Calculated properties

vdW-DF-cx gives V3Zn in Pmm2 a calculated Eg of 0.00 eV.

r²SCAN+D3(BJ) predicts that AlB7P8 in Pmm2, orthorhombic has a ΔEf of 0.01 eV per atom.

PBEsol gives alpha-LiFeO2-type lithium indate (+2.4% equibiaxial strain in (001)) (remark: doubtful) a directional harmonic mean hole mass ⟨1/mh*⟩⁻¹ of 1.364 m0.

mBJ predicts that ordered Ba0.5Sr0.5HfO3 in Amm2, orthorhombic ((001)-plane biaxial strain: +2%, cell clamped out of plane) has a calculated Eg of 5.01 eV.

MACE-MPA-0 (machine-learned potential) gives TiNbCN in P3m1, trigonal a ΔEf of -0.81 eV per atom.

GFN1-xTB (tight binding) gives Si2GeSn in Pmm2 (+2% biaxial strain in the (001) plane) (remark: without LO-TO splitting) a highest optical phonon frequency at Γ of 441 cm^-1.

WC gives ordered In0.5Ga1.5NAs in Pm, monoclinic (+2.25% equibiaxial strain in (001)) an electronic density of states near the Fermi level (within about 0.2 eV) of 0.101 states/eV per atom, a total energy per atom referenced to zero strain of 9.436 meV atom⁻¹ and a mean in-plane stress σ∥ (positive = tensile) of 3.702 GPa.

PET-OMAD-S (machine-learned potential) predicts that B3N2P in Imm2, orthorhombic (-1.6% uniaxial strain parallel to [100]) has a volume per atom of 7.6 A^3/atom.

SevenNet-0 (machine-learned potential) predicts that Cu2Pt7Co3Fe2 in P4mm, tetragonal has a second-order elastic constant C44 of 68.93 GPa, an isotropic Poisson ratio (VRH) of 0.361, a polycrystalline longitudinal sound velocity of 4.172 km s⁻¹, a transverse wave speed cT in a polycrystalline solid of 1.945 km s⁻¹ and a Debye temperature from elastic constants of 272.6 K.

HSE06@PBE predicts that ZnCd2Te3 in P3m1, trigonal has a calculated Eg of 1.28 eV.

revTPSS gives Li2ClF in P4/mmm, tetragonal (+3% uniaxial strain parallel to [100]) (remark: without LO-TO splitting) a highest optical phonon frequency at Γ of 515 cm^-1.

PBE gives ordered In0.5Al1.5O3 in R3, rhombohedral ((10-10)-plane biaxial strain: +1.5%, cell clamped out of plane) a total energy per atom referenced to zero strain of 5.662 meV atom⁻¹ and a mean in-plane stress σ∥ (positive = tensile) of 6.469 GPa.

PBE+D3(BJ) gives ordered GaTe0.25Se0.5S0.25 in P3m1, trigonal (+0.5% uniaxial strain parallel to [11-20]) a volume per atom of 25.3 A^3/atom.

MACE-MPA-0 (machine-learned potential) gives SnHgNb6 in Pm-3, cubic (remark: without LO-TO splitting) a highest optical phonon frequency at Γ of 131 cm^-1.

Measurements on NiAs (P63/mmc) at ambient pressure find a melting point of 1237 K. PBEsol predicts that nickeline (NiAs) in P63/mmc (at 7.5 GPa) has an electronic density of states near the Fermi level (within about 0.2 eV) of 0.504 states/eV per atom, a Fermi-surface average of vF of 6.080 10⁵ m/s and a Tm of 1327 K.

SevenNet-0 (machine-learned potential) gives SnSc2O5 in Cmcm, orthorhombic a ΔEf of -2.87 eV per atom.

PBEsol gives ordered GaP0.5Sb0.5 in P3m1, trigonal (using the Ga2AsSb cell parameters) an avg. NN distance rNN of 2.479 Å and a mean distance between the phosphorus site and the 4 closest atoms of 2.479 Å.

PBEsol gives TiSnPb2O6 in Fm-3m, cubic (pressurized to 1.5 GPa) a volume per atom of 12.7 A^3/atom.

PBE predicts that NiCo5Mg2B2 in P4/mbm, tetragonal has a maximum local spin moment of 0.770 μB.

PET-OMat-S (machine-learned potential) predicts that FePd2Co2 in R3m, rhombohedral has a Hill shear modulus of 27.34 GPa, a Young's modulus (Voigt–Reuss–Hill average) of 77.95 GPa, a second-order elastic constant C11 of 272.8 GPa, a second-order elastic constant C12 of 125.5 GPa, a second-order elastic constant C13 of 119.7 GPa and a second-order elastic constant C33 of 296.8 GPa.

HSE06@PBE predicts that ordered Cd0.8Hg0.2S in Cm, monoclinic has a calculated Eg of 1.65 eV.

PBE0@PBE predicts that PbGe2SiSe5 in Cm, monoclinic has a calculated Eg of 1.08 eV.

PBEsol predicts that a nanosheet of chromium phosphorus tetrasulfide (both in-plane lattice constants changed by +1%) has an EA of 5.08 eV.

LDA predicts that Co6ZnGeC2 in P4/mmm (+1.6% biaxial strain in the (001) plane) has a unit-cell parameter a of 3.707 Å, a lattice parameter c of 7.248 Å, a density of 8.597 g/cc, an avg. NN distance rNN of 1.978 Å, a minimum distance from C to its nearest neighbors of 1.787 Å and a longest C bond length in the first coordination shell of 1.857 Å.